Q: What does PBEsol give for BiRh₁₈P₁₁ (C2)?
A: The electronic density of states near the Fermi level (within about 0.4 eV) is 0.422 states/eV per atom.

Q: What does LDA give for Zn incorporated on the Al sublattice (ZnAl) (site 3 of 8) in Al₈MoTaTi₂ (Pmm2) (site fraction 1/16)?
A: The electronic density of states near the Fermi level (within about 0.4 eV) is 0.527 states/eV per atom.

Task: estimate the PBEsol result for neutral interstitial C (Cᵢ) in Cr₆ZrGe₆ (P6/mmm) (39-atom simulation cell).
Answer: electronic density of states near the Fermi level (within about 0.4 eV) 0.833 states/eV per atom

Q: What does LDA give for a neutral S-on-Ge antisite defect (SGe) in Y₈Ge₃PS₄ (R3̄m) (32-atom simulation cell)?
A: The electronic density of states near the Fermi level (within about 0.4 eV) is 0.263 states/eV per atom.

Q: What does HSE06 give for W incorporated on the Y sublattice (WY) in YB₆ (yttrium hexaboride) (Pm3̄m) (site fraction 1/4)?
A: The electronic density of states near the Fermi level (within about 0.4 eV) is 0.144 states/eV per atom.

Q: What does PBEsol+SOC give for Ta2PtAl3 (P63/mmc)?
A: The electronic density of states near the Fermi level (within about 0.4 eV) is 0.393 states/eV per atom.

Q: What does LDA give for A15 IrCr₃?
A: The electronic density of states near the Fermi level (within about 0.4 eV) is 1.381 states/eV per atom.

Q: What does mBEEF give for a neutral native Y interstitial (Yᵢ) in Y₈C₃NS₄ (R3̄m) (32-atom simulation cell)?
A: The electronic density of states near the Fermi level (within about 0.4 eV) is 0.208 states/eV per atom.

Q: What does HSE06 give for a neutral Zn-site vacancy (VZn) (site 1 of 2) in Zn₂Co₂Ir₂TiHf (P4̄m2) (32-atom simulation cell) (remark: doubtful: the average over energy may be far from the value at the Fermi level itself, and can even change the other way)?
A: The electronic density of states near the Fermi level (within about 0.4 eV) is 0.251 states/eV per atom.

Q: What does r2SCAN give for a neutral Ag-site vacancy (VAg) in Ag₄Pd₂Ca (I4/mmm) (28-atom simulation cell)?
A: The electronic density of states near the Fermi level (within about 0.4 eV) is 0.317 states/eV per atom.

Q: What does PBEsol give for Zn₆TiZr₅ (Cmmm)?
A: The electronic density of states near the Fermi level (within about 0.4 eV) is 0.557 states/eV per atom, the G_H is 49.81 GPa, the Young's modulus (Voigt–Reuss–Hill average) is 131.1 GPa, the ν (Hill average) is 0.316, the longitudinal wave speed c_L in a polycrystal is 5.096 km/s and the S-wave velocity of the polycrystalline material is 2.641 km/s.

Q: What does r2SCAN give for Ba incorporated on the La sublattice (BaLa) (3-fold site) in ZnRu₂La₅ (Fmmm) (site fraction 1/20)?
A: The electronic density of states near the Fermi level (within about 0.4 eV) is 0.859 states/eV per atom.

Q: What does r2SCAN give for Sn incorporated on the Sb sublattice (SnSb) in Pt₅CaSb (P1̄) (site fraction 1/6) (remark: doubtful: the cells may differ in a second way, such as a distortion that only some of them made, so their differences needn't come from the stated change)?
A: The electronic density of states near the Fermi level (within about 0.4 eV) is 0.595 states/eV per atom.

Q: What does LDA give for Bi at the Al position in NiAs-type aluminum arsenide (P6_3/mmc, #194) (4.17% Bi)?
A: The electronic density of states near the Fermi level (within about 0.4 eV) is 0.246 states/eV per atom.

Q: What does LDA give for Mo₂Nb₂S₃Se₅ (Cm)?
A: The electronic density of states near the Fermi level (within about 0.4 eV) is 0.377 states/eV per atom.

Q: What does r2SCAN+D3(BJ) give for Ge₂S₂SeTe (Pm)?
A: The electronic density of states near the Fermi level (within about 0.4 eV) is 0.252 states/eV per atom.

Task: estimate the r2SCAN result for Li incorporated on the Nb sublattice (LiNb) in L12 Ru₃Nb (site fraction 1/8).
Answer: electronic density of states near the Fermi level (within about 0.4 eV) 1.085 states/eV per atom

Task: estimate the PBEsol result for Ag9Cu9Al16In2 (Cm) (middle pair).
Answer: electronic density of states near the Fermi level (within about 0.4 eV) 0.307 states/eV per atom and energy of the pair relative to the two isolated defects -0.142 eV

Q: What does HSE06 give for Ti incorporated on the Ag sublattice (TiAg) in L12 AgPt₃ (site fraction 1/8)?
A: The electronic density of states near the Fermi level (within about 0.4 eV) is 0.647 states/eV per atom.

Q: What does LDA give for TaB2 (P-3m1)?
A: The electronic density of states near the Fermi level (within about 0.4 eV) is 0.336 states/eV per atom.

Task: estimate the HSE06 result for Ga incorporated on the Si sublattice (GaSi) (site 3 of 3) in Ti₁₃Si₃ (Pmm2) (site fraction 1/6).
Answer: electronic density of states near the Fermi level (within about 0.4 eV) 0.624 states/eV per atom

Task: estimate the r2SCAN+rVV10 result for Ag incorporated on the Au sublattice (AgAu) in InAuHf (P6̄m2) (site fraction 1/12) (remark: doubtful).
Answer: electronic density of states near the Fermi level (within about 0.4 eV) 0.438 states/eV per atom

Task: estimate the HSE12s result for Au incorporated on the Al sublattice (AuAl) in AlPd₂ (Pnma) (site fraction 1/8).
Answer: electronic density of states near the Fermi level (within about 0.4 eV) 0.291 states/eV per atom

Q: What does PBEsol give for neutral interstitial H (Hᵢ) in HfYSb (P4/nmm) (24-atom simulation cell)?
A: The electronic density of states near the Fermi level (within about 0.4 eV) is 0.715 states/eV per atom.

Q: What does r2SCAN+rVV10 give for N incorporated on the O sublattice (NO) in NbLi₈O₆ (R3̄) (8.33% N doping)?
A: The electronic density of states near the Fermi level (within about 0.4 eV) is 0.275 states/eV per atom.

Task: estimate the r2SCAN result for Zn₆Ba₅ (P6̄m2).
Answer: electronic density of states near the Fermi level (within about 0.4 eV) 0.809 states/eV per atom

Task: estimate the N12 result for Li incorporated on the Ni sublattice (LiNi) (site 3 of 3) in Ni₆Fe (I4/mmm) (16.7% Li doping).
Answer: electronic density of states near the Fermi level (within about 0.4 eV) 1.267 states/eV per atom, spin polarization near the Fermi level -39.42 %, cell spin magnetic moment 4.737 μ_B and maximum site-projected spin moment 2.475 μ_B

Q: What does PBEsol give for In incorporated on the Cu sublattice (InCu) in Cu₂MnMgS₄ (I4̄2m) (site fraction 1/8)?
A: The electronic density of states near the Fermi level (within about 0.4 eV) is 0.349 states/eV per atom, the spin polarization near the Fermi level is 89.49 %, the cell spin magnetic moment is 14 μ_B and the maximum site-projected spin moment is 3.293 μ_B.

Task: estimate the HSE06 result for Au incorporated on the Pd sublattice (AuPd) in Ag₂PdY₃ (P4/mmm) (site fraction 1/4).
Answer: electronic density of states near the Fermi level (within about 0.4 eV) 0.585 states/eV per atom

Q: What does rMS-RPBEl give for Al incorporated on the Pt sublattice (AlPt) in ZnPtHfMg (F4̄3m) (12.5% Al doping)?
A: The electronic density of states near the Fermi level (within about 0.4 eV) is 0.358 states/eV per atom.

Task: estimate the r2SCAN result for PtGe₂ (platinum digermanide) (Pnnm).
Answer: electronic density of states near the Fermi level (within about 0.4 eV) 0.369 states/eV per atom

Task: estimate the rev-vdW-DF2 result for Bi substituting for Hf (site 2 of 4) in Hf4Ti3C2N5 (R3m) (25% Bi).
Answer: electronic density of states near the Fermi level (within about 0.4 eV) 0.258 states/eV per atom